Computed values

Q: What does LDA give for Ca2MgTe3 (P-3m1, trigonal) (remark: doubtful: it includes the strain energy of another functional's geometry)?
A: The formation energy from the elements is -1.4 eV per atom.

Task: estimate the LDA result for Mg5ZnS3Se3 (R3, rhombohedral).
Answer: theoretical E_gap 2.3 eV

Q: What does r²SCAN give for LaTiTaO6 (P-31c, trigonal) (biaxial ε_∥ = +0.5%, (0001) plane) (remark: without LO-TO splitting)?
A: The highest optical phonon frequency at Γ is 752 1/cm.

Q: What does AM05 give for weberite-type La3TaO7 (uniaxially strained by -0.5% along [100])?
A: The theoretical E_gap is 3.5 eV.
Measurements on unstrained La3TaO7 (orthorhombic weberite, Cmcm) find a band gap of 4.6 eV.

Task: estimate the r²SCAN result for Hf4RhCd (P4/mmm, tetragonal) (keeping the Hf4RhIn lattice).
Answer: (ρλ)_c 33.52 10⁻¹⁶ Ω m²

Q: What does optPBE-vdW give for Ti2Sn2Te3SSe4 (P1, triclinic) (remark: doubtful: the gap is so narrow that the bands may be crossed or inverted)?
A: The theoretical E_gap is 0.1 eV.

Task: estimate the HSE06 result for Cs2SiGeH6 (Pm, monoclinic) (keeping the Rb2SiGeH6 lattice).
Answer: theoretical lowest direct band-gap energy E_dir 2.933 eV

Task: estimate the HSE12s result for Sc2Ru3Al (Cmmm, orthorhombic) (remark: without LO-TO splitting).
Answer: highest optical phonon frequency at Γ 316 1/cm

Q: What does PBEsol+D3(BJ) give for CsLiCdSe2 (I-4m2, tetragonal)?
A: The mean atomic volume is 26 Å^3/atom.

Task: estimate the PBEsol result for Si7Sn (I-42m) (remark: without LO-TO splitting).
Answer: highest optical phonon frequency at Γ 499 1/cm

Q: What does PBEsol give for LiAgZnBr4 (I-4, tetragonal)?
A: The formation energy from the elements is -1.0 eV per atom.

Q: What does PET-MAD-S 1.6 (machine-learned potential) give for Sr2CaLaIr (P4/mmm, tetragonal)?
A: The mean atomic volume is 40 Å^3/atom.

Q: What does HSE06 give for ZrVMo (P3m1, trigonal) (keeping the ZrNbMo lattice)?
A: The theoretical E_gap is 0.0 eV.

Q: What does TASK give for GeSi2 (I41/amd)?
A: The theoretical E_gap is 0.9 eV.

Q: What does PBEsol+D3(BJ) give for MgGa2GeN4 (I-42m, tetragonal) (remark: doubtful: it includes the strain energy of another functional's geometry)?
A: The formation energy from the elements is -0.7 eV per atom.

Q: What does HSE06 give for RaSrBr4 (R-3m, rhombohedral)?
A: The theoretical E_gap is 5.2 eV.

Q: What does HSE06 give for Co2Pt2IrAl (P4mm, tetragonal)?
A: The formation energy from the elements is -0.5 eV per atom.

Q: What does GW (G₀W₀@r2SCAN) give for CdAgGaSe2S (P1) (on the lattice of MgAgGaSe2S)?
A: The theoretical lowest direct band-gap energy E_dir is 1.141 eV.

Q: What does LDA give for Ti3S2Se4 (P-3m1)?
A: The second-order elastic constant C33 is 73.56 GPa, the second-order elastic constant C44 is 24.67 GPa and the Poisson's ratio (Voigt–Reuss–Hill average) is 0.223.

Task: estimate the PBEsol result for MgRh3In2 (P-3m1, trigonal).
Answer: product of resistivity and electron mean free path in the ab plane 18.95 10⁻¹⁶ Ω m², (ρλ)_c 32.16 10⁻¹⁶ Ω m², Poisson's ratio (Voigt–Reuss–Hill average) 0.292, speed of sound (longitudinal, polycrystalline) 5.192 km/s, S-wave velocity of the polycrystalline material 2.816 km/s and Debye temperature derived from elastic moduli 373.8 K

Q: What does PBEsol give for IrPt3 (P4/mmm, tetragonal)?
A: The mean atomic volume is 15 Å^3/atom.

Q: What does r²SCAN give for Rh2Zr3Cd (Fmmm, orthorhombic) (keeping the Rh2CdIn3 lattice)?
A: The average DOS within approximately ±0.2 eV of the Fermi level is 0.824 states/eV per atom.

Task: estimate the r2SCAN+D3(BJ) result for I2Br (C2, monoclinic) (uniaxially strained by +3% along [010]).
Answer: lowest optical phonon frequency at Γ (imaginary shown as negative) 28.44 1/cm

Task: estimate the r²SCAN result for Y2O2S (C2/c, monoclinic) (keeping the Bi2O2S lattice).
Answer: static relative permittivity 34
As measured, unstrained Y2O2S (P-3m1) has a static permittivity of 18 (approximate).

Q: What does MS-PBEl give for VNi (P4/nmm, tetragonal)?
A: The average DOS within approximately ±0.4 eV of the Fermi level is 0.883 states/eV per atom.

Q: What does PBEsol give for Sn3Si2Ge (Imm2, orthorhombic) (biaxial ε_∥ = -0.5%, (001) plane)?
A: The lowest optical phonon frequency at Γ (imaginary shown as negative) is 56.49 1/cm.

Task: estimate the GFN1-xTB (tight binding) result for Sn2Ge3 (R3m, rhombohedral).
Answer: mean atomic volume 28 Å^3/atom

Q: What does HSE06 give for BaRh2GeAs (I4mm, tetragonal) (biaxial ε_∥ = +3%, (001) plane)?
A: The theoretical E_gap is 0.0 eV.

Q: What does HSE06 give for CdGa4P4Se (R3m, rhombohedral)?
A: The formation energy from the elements is -0.5 eV per atom.

Q: What does rMS-RPBEl give for Li2ScBiTe4 (P2/m)?
A: The formation energy from the elements is -0.9 eV per atom.

Q: What does HSE06 give for In3AlN4 (P-43m, cubic) (biaxial ε_∥ = +1%, (001) plane)?
A: The theoretical E_gap is 1.5 eV.

Task: estimate the r²SCAN result for Mg5ZnO6 (P-4m2, tetragonal).
Answer: a 5.574 angstrom, lattice parameter c 5.564 angstrom, mass density 2.718 g cm⁻³, mean NN distance 1.965 angstrom, minimum first-shell distance around Zn 1.988 angstrom and maximum first-shell bond length around zinc 1.988 angstrom